Calculated properties

Task: estimate the r2SCAN result for tetragonal RhIrAl2 (P4/mmm).
Answer: field gradient Vzz (Rh) -1.67 ×10²¹ V/m², field gradient's asymmetry (Rh) 0.00, field gradient Vzz (Al) 0.38 ×10²¹ V/m², field gradient's asymmetry (Al) 0.87, quadrupole coupling size (Al) 1.36 MHz and highest NQR line (Al) 0.367 MHz